r2SCAN gives trigonal Na$_2$PbS$_2$ [P-3m1] a mean energy of the longitudinal polar phonons of 23 meV.

r2SCAN gives scheelite-type lead(II) molybdate a mean energy of the longitudinal polar phonons of 37 meV.